Formula & Functional & Energy from the start [eV] \\
\hline
Si: silicon with 1 C, 1 P and 1 H added, and 1 Si removed, in charge state +2, structure 597d4f & r²SCAN & 0.02 \\